AgPd$_{15}$Sn$_{4}$ in P4/mmm, no. 123 by hybrid DFT (HSE06) -> DOS near E$_{F}$ (about ±0.4 eV) 0.416 states/eV per atom
Cu$_{3}$V in P6$_{3}$/mmc, no. 194 by DFT-PBEsol (remark: not the ground state) -> polycrystalline Poisson's ratio ν (Hill average) 0.334, polycrystalline longitudinal sound velocity 5.415 km s⁻¹, transverse acoustic velocity v$_{T}$ in polycrystalline form 2.705 km s⁻¹, elastic-constant Debye temperature T$_{D}$ 394.7 K
Ag$_{6}$Al$_{2}$IrNi$_{3}$ in P3m1, no. 156, on the lattice of IrNi3Cu6Al2 by DFT (r2SCAN) -> DOS near E$_{F}$ (about ±0.4 eV) 0.402 states/eV per atom
CdKO$_{2}$Rb in I4mm, no. 107, +1.5% biaxial strain in the (001) plane by DFT-PBEsol -> threshold energy for strong absorption (10 per micrometer) 2.952 eV, R(589 nm) 13.36 %, refractive index at 589 nm 2.152, 589 nm extinction coefficient 0.009, refractive index at 193 nm 1.479, 193 nm extinction coefficient 0.619
GaInLa$_{6}$ in P$\bar{6}$m2, no. 187, at 3 GPa by DFT (r2SCAN) -> lattice parameter a 7.096 Å, unit cell dimension c 5.394 Å, ρ 7.187 g/cm³, avg. NN distance r$_{NN}$ 3.255 Å, distance from gallium to the closest atom in its first coordination shell 3.272 Å, maximum first-shell bond length around gallium 3.551 Å
MgO$_{5}$V$_{2}$ in Cmcm, no. 63, -2.4% uniaxial strain along [001] by vdW-DF-cx -> net magnetization 0.2 Bohr magnetons per atom
N$_{2}$ZnZr$_{3}$ in P6$_{3}$/mmc, no. 194 by PET-MAD-S 1.6 (machine-learned potential) -> Voigt–Reuss–Hill shear modulus 89.63 GPa, modulus of elasticity (Hill average) 224.9 GPa, elastic stiffness c11 291.9 GPa, elastic stiffness c12 89.83 GPa, elastic stiffness c13 93.35 GPa, elastic stiffness c33 243.5 GPa
MgLa2 in I4/mmm by DFT-PBEsol -> K$_{0}$ 31 GPa